formula; system; method; remark; result
free-standing (-111) slab of monoclinic (P21/c) ZrO2 with 6 cation layers; adsorbate 2 H2O on each face, 2 Al on Zr site(s) and 1 O vacancy per 44 Å² surface cell, dopants in the outermost cation layer; one-shot HSE06 on r2SCAN+rVV10 orbitals and geometries; "not checked against measurements; includes a lasting rearrangement of the host"; solution energy E_sol with respect to α-alumina and monoclinic ZrO2 0.363 eV per Al
bare (111)-oriented Ir; "band of the antisymmetric N-C stretch of CH3 bonded to N (mixed with the rock of CH3 bonded to N; the lower in wavenumber of 2 such; one mode per cell) at the reacting site before the step NMe2* + H* → HNMe2 (earlier: HNMe2 dissociates at a bond to H), 1.0 nm² supercell"; DFT-PBEsol; not checked against measurements; surface-normal component of the infrared intensity per cell 0.0 km/mol